intermetallic Pd₂MnPb in Fm3̄m | r2SCAN meta-GGA | density: 11.41 g/cm³ | energy above competing phases: 106 meV/atom | cohesive energy: 3.87 eV/atom | states at Fermi level: 0.45 per eV per atom
intermetallic NbRu₂Zn in P4/mmm | r2SCAN meta-GGA | density: 10.29 g/cm³ | energy above competing phases: -32 meV/atom | cohesive energy: 5.45 eV/atom | states at Fermi level: 0.42 per eV per atom
potassium platinum selenide (KPt₂Se₃) in R3̄m | DFT (PBE) | density: 6.86 g/cm³ | energy above competing phases: -49 meV/atom | cohesive energy: 3.95 eV/atom
Ca2AsF in I-42d | r2SCAN meta-GGA | density: 3.29 g/cm³ | cohesive energy: 4.18 eV/atom
LiAlSi₂O₆ in Ibam | r2SCAN meta-GGA | density: 2.43 g/cm³ | cohesive energy: 6.18 eV/atom; vs experiment: LiAlSi2O6 (low spodumene, monoclinic, C2/c): density = 3.15 g/cm³ (293 K)
RhSbTe in P213 | r2SCAN meta-GGA | density: 8.73 g/cm³ | energy above competing phases: -68 meV/atom | cohesive energy: 3.97 eV/atom; vs experiment: RhSbTe (pyrite type): density = 8.96 g/cm³ (298 K, X-ray density)
intermetallic ThMnNi₄ in F4̄3m | r2SCAN meta-GGA | density: 10.15 g/cm³ | cohesive energy: 4.96 eV/atom | states at Fermi level: 0.37 per eV per atom
intermetallic LiSrBi in Pnma | r2SCAN meta-GGA | density: 5.79 g/cm³ | energy above competing phases: -77 meV/atom | cohesive energy: 2.89 eV/atom
forsterite (magnesium orthosilicate), spin polarization neglected | r2SCAN+U | density: 3.23 g/cm³; vs experiment: Mg2SiO4 (Pnma): density = 3.2 g/cm³ (theoretical density)
NaMnSbO₃ in P1̄ | r2SCAN+U | density: 4.49 g/cm³ | energy above competing phases: 83 meV/atom
ferrous chloride (FeCl₂) in P6₃/mmc | r2SCAN+rVV10 | density: 3.54 g/cm³ | cohesive energy: 3.56 eV/atom; vs experiment: FeCl2 (CdCl2 type, R-3m): density = 3.16 g/cm³ (artificial material); FeCl2 (R-3m): cohesive energy = 3.47 eV per atom (heats of formation)
barium thorium fluoride (Ba₂ThF₈) in I4/mmm | r2SCAN meta-GGA | density: 4.84 g/cm³ | energy above competing phases: 44 meV/atom | cohesive energy: 5.84 eV/atom
sodium cobalt chromium sulfide (NaCo₃CrS₅) in Cm | r2SCAN meta-GGA | density: 3.83 g/cm³ | energy above competing phases: 22 meV/atom | cohesive energy: 4.14 eV/atom
(CHNCl2)(Cl2) in P-1 | r2SCAN+D4 | density: 1.96 g/cm³
sodium manganese dioxide (NaMnO₂) in C2/c | r2SCAN meta-GGA | density: 4.34 g/cm³ | energy above competing phases: 39 meV/atom | cohesive energy: 4.53 eV/atom; vs experiment: NaMnO2 (β, Pmmn): density = 4.2 g/cm³
cobalt manganese fluoride (CoMn₂F₆) in P2/m | r2SCAN+U | density: 4.16 g/cm³
CoHf₂SbTe₂ in R3m | r2SCAN+rVV10 | density: 8.66 g/cm³ | energy above competing phases: 63 meV/atom | cohesive energy: 5.14 eV/atom
Mn₂TlAsTe in P4/mmm | r2SCAN+rVV10 | density: 6.77 g/cm³ | energy above competing phases: 21 meV/atom | cohesive energy: 3.37 eV/atom
tungsten rhenium boride (WReB) in P4/mbm | r2SCAN meta-GGA | density: 17.77 g/cm³ | cohesive energy: 7.48 eV/atom | states at Fermi level: 0.47 per eV per atom
yttrium scandium germanide (Y₂ScGe₂) in P4/mbm | r2SCAN meta-GGA | density: 5.33 g/cm³ | energy above competing phases: 36 meV/atom | cohesive energy: 4.93 eV/atom | states at Fermi level: 0.61 per eV per atom
Cs2FeInF6 in Fm-3m | r2SCAN meta-GGA | density: 4.76 g/cm³ | cohesive energy: 4.04 eV/atom
lanthanum hafnium antimonide (La₃HfSb₅) in P6₃/mcm, spin polarization neglected | r2SCAN+rVV10 | density: 7.85 g/cm³ | cohesive energy: 4.92 eV/atom | states at Fermi level: 0.304 per eV per atom
barium iron ruthenium oxide (Ba₂FeRuO₆) in R3̄m | r2SCAN meta-GGA | density: 6.56 g/cm³ | energy above competing phases: 7 meV/atom | cohesive energy: 5.39 eV/atom
rubidium potassium oxide (RbKO) in R3̄m | vdW-DF3-opt2 | density: 3.04 g/cm³
potassium sodium platinum arsenide (K₅Na₃Pt₄As₈) in Amm2 | r2SCAN+rVV10 | density: 6.24 g/cm³ | energy above competing phases: 56 meV/atom | cohesive energy: 3.40 eV/atom | states at Fermi level: 0.14 per eV per atom
Zr6Sn2Ge in P-62m | r2SCAN meta-GGA | density: 7.16 g/cm³ | energy above competing phases: -21 meV/atom | cohesive energy: 5.61 eV/atom | states at Fermi level: 0.36 per eV per atom
potassium tantalum chloride (K₂Ta₃Cl₉) in C2/m | rev-vdW-DF2 | density: 4.46 g/cm³ | energy above competing phases: -34 meV/atom
lanthanum tin carbide (La₅Sn₃C) in P6₃/mcm | r2SCAN meta-GGA | density: 6.41 g/cm³ | energy above competing phases: 45 meV/atom | cohesive energy: 4.87 eV/atom | states at Fermi level: 0.74 per eV per atom
Hf3Se in I-4 | r2SCAN meta-GGA | density: 12.78 g/cm³ | energy above competing phases: 77 meV/atom | cohesive energy: 6.03 eV/atom | states at Fermi level: 0.61 per eV per atom
lithium iron(III) oxide (LiFeO₂) in C2/m | r2SCAN+U | density: 4.34 g/cm³ | energy above competing phases: 25 meV/atom; vs experiment: LiFeO2 (cubic, Fm-3m): density = 4.368 g/cm³ (single crystal)
Li2B2O in R-3m | DFT (PBE) | density: 2.26 g/cm³ | energy above competing phases: 539 meV/atom | cohesive energy: 4.42 eV/atom | states at Fermi level: 0.15 per eV per atom
lithium calcium hafnium oxide (Li₂CaHfO₄) in C2/m | DFT (PBEsol) | density: 5.38 g/cm³